Calculated properties

naquite (FeSi), substitutional Li on the Si site, 1 in 16
functional: HLE17
remark: doubtful: the moment doesn't fit the electron count, so bands are partly filled on this k-mesh
net spin magnetisation per cell: 20.56 μB
highest spin magnetic moment among all atomic sites: 1.809 μB

Ba2Ag2SeTeF2 (P4mm), substitutional Bi on the Se site, 1 in 4
functional: GGA-PBEsol
remark: doubtful
net spin magnetisation per cell: 0.327 μB
highest spin magnetic moment among all atomic sites: 0.063 μB

K5CoSeO2 (P4/mmm), neutral O vacancy defect, 36-atom cell
functional: GGA-PBEsol
net spin magnetisation per cell: 8 μB
highest spin magnetic moment among all atomic sites: 1.656 μB

infinite-layer SrCuO2 (P4/mmm), substitutional Re on the Sr site, 1 in 8
functional: HSE12
remark: doubtful
net spin magnetisation per cell: 3 μB

CaPbF6 (Fm-3m), substitutional In on the Pb site, 1 in 4
functional: r²SCAN
net spin magnetisation per cell: 1 μB
highest spin magnetic moment among all atomic sites: 0.150 μB

Mg3ZnSi2O8 (P-3m1), In substituting for Si, 1 in 6
functional: PBEsol+D3
net spin magnetisation per cell: 0.992 μB
highest spin magnetic moment among all atomic sites: 0.138 μB

MnCu4Sn (Cm), neutral Sn vacancy defect, 36-atom cell
functional: HSE06
net spin magnetisation per cell: 0.601 μB
highest spin magnetic moment among all atomic sites: 4.520 μB

K3FeO2 (P4_12_12), substitutional S on the O site, 1 in 8
functional: r²SCAN
net spin magnetisation per cell: 12 μB
highest spin magnetic moment among all atomic sites: 2.564 μB

scheelite ScVO4, substitutional Pd on the vanadium site, 1 in 4
functional: GGA-PBEsol
net spin magnetisation per cell: 1 μB
highest spin magnetic moment among all atomic sites: 0.255 μB

B4 ZnO, substitutional Mo on the Zn site, 1 in 18
functional: GGA-PBEsol
remark: doubtful
net spin magnetisation per cell: 2 μB

K3LaBr6 (R-3), Sr substituting for K (site 1 of 2), 1 in 12
functional: r²SCAN
remark: doubtful: the moment doesn't fit the electron count, so bands are partly filled on this k-mesh
net spin magnetisation per cell: 0.547 μB
highest spin magnetic moment among all atomic sites: 0.210 μB

Cs2As3 (Fmmm), substitutional Si on the As site (site 2 of 2), 1 in 18
functional: GGA-PBEsol
remark: doubtful: the moment doesn't fit the electron count, so bands are partly filled on this k-mesh
net spin magnetisation per cell: 0.651 μB
highest spin magnetic moment among all atomic sites: 0.101 μB

Cu2ZnSnS4 (I-4), substitutional Ir on the Sn site, 1 in 4
functional: GGA-PBEsol
remark: doubtful
net spin magnetisation per cell: 0.937 μB
highest spin magnetic moment among all atomic sites: 0.346 μB

β-GaS (P63/mmc), Ca substituting for Ga, 1 in 16
functional: rVV10
net spin magnetisation per cell: 1 μB
highest spin magnetic moment among all atomic sites: 0.146 μB

CaBi2O6 (P42/mnm), neutral Bi vacancy, 36-atom cell
functional: LDA (VWN)
net spin magnetisation per cell: 5 μB
highest spin magnetic moment among all atomic sites: 0.679 μB

CaB2GeO6 (R-3), substitutional Ga on the Ge site, 1 in 4
functional: r²SCAN
net spin magnetisation per cell: 1 μB
highest spin magnetic moment among all atomic sites: 0.068 μB

In3Ga3Al2P8 (Pm), neutral P vacancy defect (site 5 of 8), 32-atom cell
functional: GGA-PBEsol
remark: doubtful: the moment doesn't fit the electron count, so bands are partly filled on this k-mesh
net spin magnetisation per cell: 0.667 μB
highest spin magnetic moment among all atomic sites: 0.056 μB

BaZrAs2O8 (C2/m), substitutional Ge on the As site, 1 in 8
functional: r2SCAN+rVV10
net spin magnetisation per cell: 1 μB
highest spin magnetic moment among all atomic sites: 0.754 μB

Ga2AsSb (Pmn2_1), substitutional Fe on the Ga site (next to 1 As and 3 Sb), 1 in 16
functional: GGA-PBEsol
remark: doubtful: the moment doesn't fit the electron count, so bands are partly filled on this k-mesh
net spin magnetisation per cell: 3.468 μB
highest spin magnetic moment among all atomic sites: 2.697 μB

Ga4AlP3As2 (R3m), substitutional Cd on the Ga site (site 1 of 4), 1 in 16
functional: DD-r2SCANH
remark: doubtful
net spin magnetisation per cell: 0.000 μB
highest spin magnetic moment among all atomic sites: 0.000 μB

Al4P3As (Amm2), neutral P vacancy defect (site 1 of 4), 32-atom cell
functional: OFR2
remark: doubtful
net spin magnetisation per cell: 1 μB

CuGaBr4 (I-4), neutral Br vacancy defect, 30-atom cell
functional: GGA-PBEsol
net spin magnetisation per cell: 1 μB
highest spin magnetic moment among all atomic sites: 0.248 μB

InSbO3 (R3m), substitutional Ge on the Sb site, 1 in 7
functional: r²SCAN
net spin magnetisation per cell: 1 μB
highest spin magnetic moment among all atomic sites: 0.155 μB

beta-InSe, substitutional Ru on the In site, 1 in 16
functional: GGA-PBEsol
remark: doubtful: the moment doesn't fit the electron count, so bands are partly filled on this k-mesh
net spin magnetisation per cell: 0.778 μB
highest spin magnetic moment among all atomic sites: 0.584 μB